First-principles data

Task: estimate the DFT (r2SCAN) result for a two-dimensional structure of ordered W$_{0.5}$Mo$_{0.5}$Te$_2$ (biaxially strained in plane by -0.8%).
Answer: conduction band minimum below the vacuum level 3.74 eV